{"formula": "non-crystalline In–Ga–Zn oxide with [In]:[Ga]:[Zn] = 2:2:1", "case": "O atom (bonded to 2 In and 1 Ga; to 3 In and 1 Ga without the defect; 3.53 Å from the defect) at interstitial H (charge +1; as a hydroxyl; nearest metals Ga at 2.4 Å, Zn at 2.5 Å, Ga at 2.5 Å, Ga at 2.8 Å and In at 2.9 Å)", "xc": "LAK on r2SCAN geometries", "remark": "such values missed their lab check; a learned potential made the glass; includes a lasting rearrangement of the glass", "¹⁷O C_Q [MHz]": 4.83}
{"formula": "non-crystalline In–Ga–Zn oxide with [In]:[Ga]:[Zn] = 2:1:3", "case": "In atom (bonded to 5 O; 3.75 Å from the defect) at an O vacancy holding one H (charge -1; as H on metal; the missing O was bonded to 1 In, 2 Ga and 1 Zn; nearest metals Ga at 1.3 Å, In at 1.7 Å, Zn at 2.7 Å, Ga at 3.1 Å and Zn at 3.3 Å)", "xc": "LAK on r2SCAN geometries", "remark": "such values missed their lab check, which had only other elements; a learned potential made the glass; metals trap two of the electrons, and in HSE06 such forms are almost never as stable as charge +1", "¹¹⁵In NQCC (C_Q) [MHz]": -166}
{"formula": "hydroxylated wurtzite ZnO(0001), with 5.6 bridging OH per nm²", "case": "reaction O-H* + Sn(iPr)(NMe2)3 → O-Sn(iPr)(NMe2)2* + HNMe2 (first ligand exchange), 1.08 nm² cell", "xc": "RPBE//r2SCAN+rVV10", "remark": "r2SCAN+rVV10 missed its lab check on barriers; the polar slab has an unscreened field", "activation energy from the adsorbed state [eV]": -0.03, "transition-state energy relative to the separated reactants [eV]": 0.62, "barrier for the back reaction of the adsorbed products [eV]": 0.46, "overall kinetic barrier for reaction and desorption (largest cumulative climb between any state and a later one) [eV]": 0.65}
{"formula": "the gas-phase reaction NbF5 + H2O → NbF4(OH) + HF", "xc": "ωB97M(2)//PBE0-D3(BJ)", "remark": "not checked against measurements; the saddle lies below the separated products; the barrier from the reactants' complex may be much higher", "H_TS − ΣH(separated reactants) at 298 K, one step [kJ/mol]": 9.8}
{"formula": "e + Ba(OH)2 → OH + Ba(OH)+ + 2e (dissociative ionization, gas phase)", "xc": "CCSD(T)//ωB97X-D3(BJ)", "remark": "not checked against measurements", "thermodynamic threshold energy at 0 K [eV]": 9.03}
{"formula": "gas-phase reaction MoOF4 + Si(NH2)(OSiH3)3 → Mo(NHSi(OSiH3)3)(OH)F4", "case": "second reactant: a molecular model of an amino group on oxide; surface modeled: silicon oxynitride", "xc": "ωB97M-V//ωB97X-D3(BJ)", "remark": "not checked against measurements", "ΔH‡(298 K) relative to separated reactants on the singlet surface [kJ/mol]": 135.9}
{"formula": "second transition state in the aqueous cleavage of the Si-O bond of SiF3-OSi(OH)2F (a cluster model of SiO2) by acid hydrolysis with H3O⁺", "case": "3 further explicit waters, etchant at 1 mol/L, associative path; at this point: 2 H transfers", "xc": "B3LYP-D4/C-PCM", "d(Si–O) for the bond to the leaving group [angstrom]": 1.636, "imaginary frequency (absolute value) [1/cm]": 352}
{"formula": "CCCHCO adsorbed on Mo(110)", "xc": "rev-vdW-DF2", "minimum adsorbate–surface C–Mo distance [angstrom]": 2.03, "minimum adsorbate–surface O–Mo distance [angstrom]": 2.14, "maximum C-C bond length within the adsorbate [angstrom]": 1.45, "C–H bond length in the adsorbate [angstrom]": 1.09, "C–O bond length in the adsorbate [angstrom]": 1.34}
{"formula": "β-Si3N4(0001) (OH: 6.0 nm⁻², NH: 6.0 nm⁻²)", "case": "etch step (*N)2(*NH)SiF + HF(g) + HF(g) → (*N)(*NH)SiF2 + *NH + HF(g) (HF breaking the Si-N back bond (to *N), with a second HF as the proton's relay), 1.50 nm² slab model", "xc": "rev-vdW-DF2//r2SCAN+rVV10", "remark": "r2SCAN+rVV10 missed its lab check on barriers; the surface is metastable, as it has a lower form", "activation energy from the adsorbed state [eV]": 0.96, "transition-state energy relative to the separated reactants [eV]": 0.10, "transition-state energy relative to the adsorbed products [eV]": 0.25}
{"formula": "vacancy-compensated Sr-doped ZrO2 (monoclinic, P21/c) with 6.25% Sr on cation sites and 3.12% vacancies on O sites", "case": "ε_xx = ε_yy = +2% referred to the polar phase's (111) plane, this phase's own lowest-energy orientation, one SQS realization, Zr30Sr2O62", "xc": "r²SCAN", "remark": "not checked against measurements", "orientationally averaged static dielectric constant, clamped cell": 21.5, "static κ normal to the film at fixed strain, with the long axis about 55° and the 2-fold axis about 55° off the film normal and the normal in the obtuse angle": 21.9, "tr(ε_∞)/3": 4.85, "smallest principal value of ε_r^S (static)": 18.3, "intermediate principal low-frequency dielectric constant at constant strain, ionic plus electronic": 22.4, "highest principal static k value at fixed strain": 24.0}
{"formula": "As2Se3 (arsenic triselenide)", "sg": "C2/m, #12", "case": "titanium at an interstitial site (Ti_i)", "xc": "r2SCAN+rVV10", "remark": "the guest may have taken a host atom's site; this charge state isn't settled", "d_NN(Ti–Se) at q = +4 [angstrom]": 2.53, "d_NN(Ti–Se) at q = +3 [angstrom]": 2.60, "d_NN(Ti–As) at q = +2 [angstrom]": 2.56}
{"formula": "vacant O site near the boundary between non-crystalline Al2O3 and non-crystalline In3GaZn2O8", "case": "2.6 Å into the amorphous In3GaZn2O8 from interface 1, total charge 0, reaction: the O vacancy + H2 → 2 H on its cations", "xc": "HSE06", "remark": "one path at one site in one model; the reactants have a lower arrangement; not checked against measurements", "E_IS − E(site⁰) − E(H2, gas) [eV]": 1.30}
{"formula": "4H-SiC(0001) with single-bilayer steps and hydrogen passivation everywhere but the reaction site", "case": "reaction NH2* → NH* + H* (decomposition of an adsorbed fragment; the group's H moves to a surface C atom that is two bonds from its site) at two neighbouring atoms of a step's edge (C-NH2 and bare C), lateral cell area of 2.62 nm²", "xc": "HSE06-D3(BJ)//r2SCAN+rVV10 with a CCSD(T) cluster correction", "remark": "not checked against measurements; the reference surface relaxed to a lower form", "energy of reaction [eV]": -0.33}
{"formula": "the aqueous oxidation of the In-As bond of In(OH)2(H2O)-AsH2 (a cluster model of InAs) by Br2", "case": "3 further explicit waters, etchant at 1 mol/L, an alternative to the lowest path found, multistep oxidation", "xc": "LC-ωPBE-D3(BJ)/SMD//B3LYP-D4", "remark": "this method missed its lab check; rough, as a constrained structure stands in for a saddle; the metal has fewer neighbors than in many solids, so may react far more easily than its film; the metal may hold too few waters; ωB97M-V's barriers on metals are below measured ones", "effective activation Gibbs energy at 25 °C (maximum rise above the lowest preceding minimum, reactants included) [kJ/mol]": 13.0}
{"formula": "AlN", "sg": "P63mc", "case": "wurtzite structure, in tension along [2-1-10], other stresses relaxed", "xc": "PBEsol", "tensile Cauchy stress σ at a strain of 1% [GPa]": 3.08, "tensile Cauchy stress σ at a strain of 2.5% [GPa]": 7.42, "tensile Cauchy stress σ at a strain of 5% [GPa]": 13.9, "tensile Cauchy stress σ at a strain of 7.5% [GPa]": 19.6, "tensile Cauchy stress σ at a strain of 10% [GPa]": 24.5, "tensile Cauchy stress σ at a strain of 12.5% [GPa]": 28.4}
{"formula": "OH-terminated SiO2(101) (α-cristobalite, single silanols, 4.9 OH nm⁻²)", "case": "etch step (*O)Si(CH3)3 + HF(g) + NH3(g) → *OH + NH3(g) + SiF(CH3)3(g) (HF breaking the last Si-O back bond, with NH3 as the proton's relay), 1.63 nm² slab model", "xc": "rev-vdW-DF2//r2SCAN+rVV10", "remark": "r2SCAN+rVV10 missed its lab check on barriers; a higher saddle may lie on the way; a lower path may exist; other bonds change too; the saddle covers only a later part of the step; the saddle covers only part of the step", "transition-state energy relative to the adsorbed products [eV]": 0.84}